## Al2SbAs (P-4m2), Te on As's site, an ordered alloy, with the pure elements as reservoirs
r2SCAN+rVV10 with HSE06 band edges results
remark: not checked against measurements
formation energy with the Fermi level at midgap: 0.24 eV
ground-state defect charge for E_F − E_V = E_g/2: 1 e

## cubic ordered AlSb0.125As0.875 (F-43m, #216), Si_As defect, chemically ordered alloy, 4b position with a first shell of 4 Al at a mean radius of 2.48 Å, each μ fixed at its elemental-phase value
r2SCAN with HSE06 band edges results
remark: not checked against measurements
formation energy with the Fermi level at midgap: 1.94 eV
ground-state defect charge for E_F − E_V = E_g/2: -1 e

## rhombohedral LaAlO3 (R-3c), W on Al's site, with the pure elements as reservoirs
HSE06 results
remark: a hybrid suits this metal reservoir poorly; not checked against measurements
formation energy with the Fermi level at midgap: 3.71 eV
ground-state defect charge for E_F − E_V = E_g/2: 3 e
defect formation energy at the valence band maximum (q = +3): -4.51 eV
defect formation energy at the valence band maximum (q = +2): -1.55 eV
defect formation energy at the valence band maximum (q = +1): 1.95 eV
defect formation energy at the valence band maximum (q = 0): 5.99 eV

## galena (PbS), Fe_i defect, Δμ_i = 0 for all elements, relative to the elemental phases
rev-vdW-DF2 with HSE06 band edges results
remark: a lower state may be missing; not checked against measurements
formation energy with the Fermi level at midgap: 1.87 eV
ground-state defect charge for E_F − E_V = E_g/2: 2 e

## cubic ordered In0.25Al0.75As (P-43m, #215), Sn_In defect, ordered alloy, chemical potentials referenced to the elemental phases
HSE06 results
remark: not checked against measurements
formation energy with the Fermi level at midgap: 0.69 eV
ground-state defect charge for E_F − E_V = E_g/2: 1 e
defect formation energy at the valence band maximum (q = +1): -0.39 eV
defect formation energy at the valence band maximum (q = 0): 1.64 eV
defect formation energy at the valence band maximum (q = -1): 3.72 eV

## cubic ordered Mg0.125Zn0.875Se (F-43m, #216), Ru_i defect, ordered alloy, chemical potentials referenced to the elemental phases
rev-vdW-DF2 with HSE06 band edges results
remark: a lower state may be missing; not checked against measurements
formation energy with the Fermi level at midgap: 3.50 eV
ground-state defect charge for E_F − E_V = E_g/2: 1 e

## stibnite Sb2S3, Zn_Sb defect, 4c site, 6 sulfur neighbours, average distance 2.84 Å, chemical potentials fixed at the pure-element values
rev-vdW-DF2 with HSE06 band edges results
remark: not checked against measurements
formation energy with the Fermi level at midgap: -0.22 eV
ground-state defect charge for E_F − E_V = E_g/2: -1 e

## MgZnSe2 (P-4m2), P on Mg's site, an ordered alloy, with the pure elements as reservoirs
r2SCAN+rVV10 with HSE06 band edges results
remark: not checked against measurements
formation energy with the Fermi level at midgap: 4.69 eV
ground-state defect charge for E_F − E_V = E_g/2: 1 e